Calculations on the reaction NbOBr(g) → NbO(g) + Br(g) with CCSD(T)//ωB97X-D3(BJ) (remark: not checked against measurements; some of this molecule's thresholds have a large triples correction) yield a bond dissociation energy at 0 K of 3.82 eV.
Calculations on the gas-phase dissociation MoFCl5 → MoFCl4 + Cl with PBE0-D3(BJ)//ωB97X-D3(BJ) (remark: not checked against measurements) yield a bond dissociation energy at 0 K of 1.34 eV.
Calculations on the reaction MoBr4(g) → MoBr3(g) + Br(g) with CCSD(T)//ωB97X-D3(BJ) (remark: not checked against measurements) yield a bond dissociation energy at 0 K of 2.81 eV.
Calculations on the reaction TiCl3(g) → TiCl2(g) + Cl(g) with PBE0-D3(BJ)//ωB97X-D3(BJ) (remark: not checked against measurements) yield a bond dissociation energy at 0 K of 4.46 eV.
With B2GP-PLYP-D3(BJ)//ωB97X-D3(BJ), we obtain for SnH2(CO)(g) dissociating to SnH2(g) and CO(g) (remark: not checked against measurements) a bond dissociation energy at 0 K of 0.45 eV.
Calculations on the gas-phase dissociation W(CO)4(NCMe) → W(CO)4 + MeCN (NCMe: acetonitrile) with PBE0-D3(BJ)//ωB97X-D3(BJ) (remark: not checked against measurements) yield a bond dissociation energy at 0 K of 1.66 eV.
Calculations on the reaction GeClI3(g) → GeClI2(g) + I(g) with B2GP-PLYP-D3(BJ)//ωB97X-D3(BJ) (remark: not checked against measurements) yield a bond dissociation energy at 0 K of 2.40 eV.
With CCSD(T)//ωB97X-D3(BJ), we obtain for the gas-phase dissociation SCl → S + Cl (remark: not checked against measurements) a bond dissociation energy at 0 K of 2.80 eV.